Computed values

| Formula | Symmetry | System | Method | Remark | Result |
|---|---|---|---|---|---|
| CoPdNi2N | P4/mmm | - | r2SCAN+SOC | - | mean density of states in a window of roughly ±0.2 eV centred on E_F 0.838 states/eV per atom; maximum atom-resolved spin moment 1.941 μ_B; highest atom-resolved orbital moment m_L in absolute value 0.080 μ_B |
| Ba3GaO | Pm-3m | at the lattice parameters of Ca3GaO | PBEsol | - | mean density of states in a window of roughly ±0.2 eV centred on E_F 0.753 states/eV per atom; Drude ħω_p (rms average over x, y and z) 5.092 eV; directionally averaged resistivity–mean free path product 10.78 10⁻¹⁶ Ω m² |
| CsKScInCl6 | R3 | - | r2SCAN | doubtful | electron band mass 1.99 m0 |
| LaIrSb | I41md | - | PBEsol | - | frequency of the lowest Γ-point optical mode (negative values denote imaginary frequencies) 53.96 1/cm; phonon resistivity ρ_ph perpendicular to c at room temperature 93.96 micro-ohm cm; phonon-limited electrical resistivity ρ_c at room temperature 164.0 micro-ohm cm; electron-phonon coupling constant λ 0.603; electron mean free path at room temperature 2.628 nm |
| Fe4AlGa3Ge4 | I4mm | - | PBEsol | - | longitudinal sound velocity v_l (polycrystalline) 5.893 km/s; S-wave velocity of the polycrystalline material 3.385 km/s; elastic Debye temperature θ_D 464.4 K |
| AuCd2AlS4 | I-42m | - | PET-OMat-S+D3(BJ) (machine-learned potential) | - | frequency of the lowest Γ-point optical mode (negative values denote imaginary frequencies) -31.24 1/cm |
| Cr3Si | Fm-3m | [001] axis strained uniaxially by -0.8% | r2SCAN | doubtful | magnetization M 0.50 μB/atom |
| ordered Sc0.75Al0.25N | C2/m | (001) in-plane biaxial strain of +1.5%, no out-of-plane cell relaxation | vdW-DF2 | - | strain energy per atom 6.883 meV per atom; half-trace of the in-plane stress tensor (compression negative) 6.552 GPa |